First-principles data

[ωB97M-V//ωB97X-D3(BJ)] gas-phase reaction Ru(C2H5)Cp(CO) + Si(OOH)(OSiH3)3 → RuH(OOSi(OSiH3)3)(C2H5)Cp(CO), second reactant: a molecular model of a hydroperoxide; surface modeled: silica: Eckart κ(T) for the highest transition state at T = 100 °C = 2.2, Eckart κ(T) for the highest transition state at T = 200 °C = 1.6, Eckart κ(T) for the highest transition state at T = 300 °C = 1.4, Eckart κ(T) for the highest transition state at T = 400 °C = 1.3
[r2SCAN] wz-ZnO with a cation-site Mg concentration of 16.7%, (0001) epitaxial film, +1% biaxial strain, alloy modeled by one Zn₄₀Mg₈O₄₈ SQS (remark: not checked against measurements): square of the thickness-mode electromechanical coupling factor k_t = 12.5 %
[HSE06-D3(BJ)//r²SCAN+rVV10] aminated m-HfO₂(001) with 3.8 bridging NH₂/nm² and 3.8 bridging OH/nm², reaction SiMe3(NMe2) → SiMe3* + NMe2* (SiMe3(NMe2) = (dimethylamino)trimethylsilane), 1.06 nm² surface unit cell (remark: not checked against measurements; the slab has a lower form): reaction energy from the separated reactants to the adsorbed products = -0.06 eV
[r2SCAN] a-InGaZnO₄, In atom (bonded to 5 O; 3.82 Å from the defect) at interstitial H (charge +1; as a hydroxyl; nearest metals In at 2.5 Å, In at 2.7 Å, In at 2.7 Å, Ga at 2.7 Å and Ga at 2.8 Å) (remark: not checked against measurements; a learned potential made the glass; without the cell's charged background, about 0.2 eV higher per unit of positive charge; with the core hole its sign may differ): initial-state In 1s core-level shift (CLS) from the mean In binding energy in the defect-free film = -0.17 eV, In 1s binding energy shift in the initial-state approximation, relative to the same atom without the defect = 0.28 eV
[r²SCAN+rVV10] Al₀.₆₇Sc₀.₃₃N:In (16.7 cat%), layered hexagonal structure with the layers fixed flat, unstressed, disorder represented by a single Al₂₄Sc₁₆In₈N₄₈ quasirandom cell (remark: the same calculation in HSE06 missed its lab check): calculated electronic band gap (counting any defect levels) = 2.15 eV
[r2SCAN] interstitial H in amorphous In-Ga-Zn oxide (In:Ga:Zn = 1:3:6), charge +1, as a hydroxyl whose O is bonded to Ga at 1.86 Å, Zn at 1.97 Å, with the next O 1.53 Å from H (remark: a learned potential made the glass; this method's wavenumbers just missed their lab check): harmonic vibrational frequency of the O-H stretch = 2678 cm^-1, R_O-H = 1.018 Å, Q_B(H) = 0.62 e
[ωB97M-V/SMD//B3LYP-D4] second intermediate in the aqueous cleavage of the Si-H bond of Si-H on the dimer of a nine-atom cage cut from Si(100) and capped with H (a cluster model of silicon) by F⁻, 3 further explicit waters, etchant at 1 mol/L, associative path; at this point: adduct: Wiberg bond index of the Si–H bond to the leaving group = 0.89, IAO charge on the central Si atom = 0.37 e, partial charge on the leaving hydrogen from intrinsic atomic orbital analysis = -0.14 e, new-bond Si–F Wiberg index = 0.26
[r²SCAN+rVV10] an antiparallel bilayer of PtS2 sliding from AbC AcB to AbC BaC stacking, under a vertical pressure of 1 GPa, sites lettered from the bottom, anions in capitals (remark: this method missed its lab check): shear domain wall width (Frenkel-Kontorova model) = 2.79 nm
[r²SCAN-D4//ωB97X-D3(BJ)] reactant complex for gas-phase oxidative addition of SiH₂Cl₂ to W(CO)₅ to give WH(SiHCl₂)(CO)₅, spin singlet (remark: not checked against measurements): enthalpy minus the summed enthalpies of the isolated reactants, all at 298 K = -64.9 kJ/mol
[ωB97M-V//ωB97X-D3(BJ)] gas-phase dissociation SnMe(OH) → Sn(OH) + CH3 (remark: not checked against measurements): energy required to break the bond at T = 0 K = 2.47 eV
[HSE06 on r²SCAN geometries] amorphous In-Ga-Zn oxide (In:Ga:Zn = 2:3:1), Zn atom (bonded to 4 O at 1.92 to 2.06 Å), defect-free, quenched sample 1 (remark: such values missed their lab check; a learned potential made the glass): zinc-67 quadrupolar coupling C_Q = -19.0 MHz
[r²SCAN-D4//PBE0-D3(BJ)] the gas-phase reaction Zn(NMe2)2 + H2S → Zn(NMe2)(SH) + HNMe2 (remark: not checked against measurements): ΔH_298K for the reaction = -81.9 kJ/mol